Simulation summary

## Co (P63/mmc), cleavage through a sheet of Nb on Co sites in the (0001) plane, 4.78 Nb per nm² or 1 per 4 primitive cells of the plane, neutral cell, cut between atomic planes 1.98 Å apart
r²SCAN on rescaled PBEsol geometries results
remark: not checked against measurements
change in unrelaxed cleavage energy per Nb atom with respect to the pristine crystal: -0.09 eV
ideal cleavage strength (rigid separation, estimated at the opening where the PBEsol stress peaks): 32.2 GPa
relative change in peak traction with respect to the pure crystal, estimated at the PBEsol peak opening: -7.1 %